{"compound": "EuSb2TeO8", "space_group": "C2", "method": "DFT-r2SCAN", "net magnetization [μ_B/atom]": 0.00}